We ran DFT-PBEsol on rhombohedral AuPd2V (No. 160) and found that its density of states within about 0.2 eV of the Fermi level is 0.906 states/eV per atom, its mean Fermi velocity is 4.047 10⁵ m/s, its shear modulus (Hill average) is 53.36 GPa, its Young's modulus (Hill average) is 146.7 GPa, its elastic constant C11 is 285.6 GPa and its elastic constant C12 is 180.2 GPa.

We ran DFT-HSE06 on a (100) film of AuIn3 (about 10 Å thick, with Cu for the outermost In) (remark: doubtful: the cells may differ in a second way, such as a distortion that only some of them made, so their differences needn't come from the stated change) and found that its density of states within about 0.2 eV of the Fermi level is 0.402 states/eV per atom.

We ran DFT-PBEsol on the (100) face of orthorhombic As3Ba2Ta (No. 63) (slab thickness = 12.8 Å) (remark: doubtful) and found that its density of states within about 0.2 eV of the Fermi level is 0.307 states/eV per atom.

We ran r2SCAN+SOC on the (110) face of tetragonal IrMo (No. 123) (slab thickness = 9.7 Å) and found that its density of states within about 0.2 eV of the Fermi level is 0.874 states/eV per atom.

When a 2D slab of monoclinic NbTe6Ti2 (No. 12) (1L) is calculated with MS-PBEl, the density of states within about 0.2 eV of the Fermi level is 0.555 states/eV per atom.

When hexagonal AlCuDy (No. 189) is calculated with DFT-HSE06, the density of states within about 0.2 eV of the Fermi level is 0.452 states/eV per atom, the spin polarisation near the Fermi level is -3.51 % and the largest spin moment on one atom is 5.092 μB.

We ran DFT-HSE06 on the (10-10) face of hexagonal GeSb2Zr6 (No. 189) (slab thickness = 6.5 Å) and found that its density of states within about 0.2 eV of the Fermi level is 0.547 states/eV per atom.

We ran HISS on the (110) face of orthorhombic AlGa2Sr (No. 62) (slab thickness = 9.1 Å) and found that its density of states within about 0.2 eV of the Fermi level is 0.309 states/eV per atom.